Simulation summary

amorphous InGaZnO4 (cooled at 3 K/ps), Zn atom (bonded to 4 O at 1.88 to 2.02 Å), defect-free, quenched sample 4 by HSE06 on r2SCAN geometries (remark: such values missed their lab check; a learned potential made the glass) => QCC C_Q for Zn-67 -20.3 MHz
cubic BAs (space group F-43m), Co on B's site, charge -1, 3 unpaired electrons, no free-carrier scattering by HSE06 (partly with r2SCAN force constants) + T-matrix and Boltzmann transport (remark: the same calculation in r2SCAN missed its lab check on dopants that give free carriers; leaves out scattering by the defect's spin or reorientation; from a small supercell, whose images affect the defect strongly) => lattice contribution to the thermal conductivity at 300 K with 1 × 10¹⁷ defects per cm³ 1580 W/(m·K), 300 K lattice thermal conductivity at a defect density of 1E18 cm-3 1290 W/(m·K), κL at 300 K with 1 × 10¹⁹ defects/cm³ 561 W/(m·K), lattice contribution to the thermal conductivity at 300 K with 1 × 10²⁰ defects per cm³ 158 W/(m·K), 300 K lattice thermal conductivity at a defect density of 1E21 cm-3 55.0 W/(m·K)